Computed values

- Nb2SeS (Pmm2), 2 + 2 superlattice: DFT (r2SCAN) mean interatomic distance between selenium and its 6 nearest neighbouring atoms 2.622 Å